* TiNbMoRu in F-43m, #216: RPA@PBEsol (remark: doubtful: it includes the strain energy of another functional's geometry) heat of formation -0.34 eV/atom